Calculations on the (N_B–C_B) defect complex in h-boron nitride (P63/mmc, no. 194) (at the measured lattice, charge 0, spin 1/2, about C1 symmetry, nucleus: B with 3 N at 1.45 to 1.47 Å, 2.49 Å from the atom with the most spin) with r2SCAN on HSE06 geometries (remark: in a test radical the isotropic part was over 25% off the all-electron value) yield a ¹¹B isotropic HFCC of 13.9 MHz and an A_dip(¹¹B) (A∥ = A_iso + 2A_dip) of 2.53 MHz.